Calculated properties

We ran ωB97M-V//ωB97X-D3(BJ) on gaseous RuH(PF3)3⁺ (cation of: hydridotris(trifluorophosphine)ruthenium) and found that its multiplicity of the electronic ground state is 1. When a germanium vacancy in diamond-cubic germanium (Fd-3m) (total spin moment of 2 μB in the -2 charge state and 1 μB in the -3 charge state) is calculated with HSE06 hybrid DFT (remark: the spin is unsure; such values missed their lab check), the structural relaxation energy of the q = -2 state from the atomic positions of the q = -3 state is 0.05 eV, the Huang–Rhys factor on the q = -2 potential energy surface, starting from the q = -3 structure is 6.0, the ħΩ (charge -2, -2/-3 configuration coordinate) is 8 meV, the structural relaxation energy of the q = -3 state from the atomic positions of the q = -2 state is 0.07 eV, the Huang–Rhys factor on the q = -3 potential energy surface, starting from the q = -2 structure is 5.9 and the ħΩ (charge -3, -2/-3 configuration coordinate) is 11 meV.